DFT results

Calculations on AlBNP (P3m1) (P = 5 GPa) with mBJ yield a calculated lowest direct band-gap energy E_dir of 2.428 eV. With r2SCAN, we obtain for Hf2PbC (P6_3/mmc) (ε_biax = -0.75% in the (0001) plane) a density of states within about 0.2 eV of the Fermi energy of 0.373 states/eV per atom, an elastic strain energy of 1.907 meV atom⁻¹ and an average in-plane normal stress (+ tensile, − compressive) of -2.216 GPa. With r2SCAN, we obtain for Mg2IrCuN2 (Pmmm) (remark: without LO-TO splitting) a top zone-centre optical mode of 1064 cm^-1. With MACE-MPA-0 (machine-learned potential), we obtain for YLuAgO2 (I4mm) a lowest zone-center optical phonon frequency (negative if imaginary) of 62.32 cm^-1. With Tersoff (force field), we obtain for wurtzite ZnO (P63mc) (+4.5% shear strain between [1-100] and [11-20]) a lowest zone-center optical phonon frequency (negative if imaginary) of 121.0 cm^-1. Calculations on La2AuO2 (I4/mmm) with MACE-MPA-0 (machine-learned potential) yield a mean atomic volume of 21.1 Å³ per atom. Calculations on ordered Mg0.5Cd0.5Sc4Zr (I4/mmm) with HISS yield a mean atomic volume of 24.2 Å³ per atom. With HSE06+BSE, we obtain for AlB2N3 (Cm) (P = 10 GPa) an EB of the lowest-lying direct exciton of 0.351 eV, an energy of the first bright exciton of 4.186 eV and a real part of the complex refractive index at 589 nm with excitonic effects of 2.310. With PBEsol, we obtain for HgMg2S2Se (R3m) a conduction-band effective mass of 0.11 mₑ. Calculations on BaMgSbF (P4/nmm) with r2SCAN yield a Hill-averaged shear modulus GH of 25.54 GPa, a Young's modulus (Voigt–Reuss–Hill average) of 63.83 GPa, an elastic stiffness coefficient c11 of 92.10 GPa, an elastic stiffness coefficient c12 of 17.22 GPa and an elastic stiffness coefficient c13 of 30.56 GPa. With r2SCAN, we obtain for Cs2ZrBr5I (I4mm) (ε_biax = +0.8% in the (100) plane) an elastic strain energy of 0.325 meV atom⁻¹ and an average in-plane normal stress (+ tensile, − compressive) of 0.165 GPa. Calculations on Au5Ag (P4/mmm) with r2SCAN yield a resistivity ρ at 300 K of 3.2 uOhm cm.